Calculated properties

When the magnesium-magnesium pair (Mg_B–Mg_B) in h-boron nitride (in the -1 charge state with spin 1/2, roughly C1 point symmetry, at the measured lattice) is calculated with r2SCAN on HSE06 geometries (remark: this charge is never the stable one), the total boron spin population is 0.01 electrons, the total magnesium spin population is 0.01 electrons and the total nitrogen spin population is 0.98 electrons.